A Ni atom occupying a Ca lattice site (NiCa) in SrCa$_{2}$Te$_{3}$ [Immm] (in the growth that favours it most) was studied in r2SCAN+rVV10 with HSE06 band edges, where its midgap formation energy equals 1.69 eV.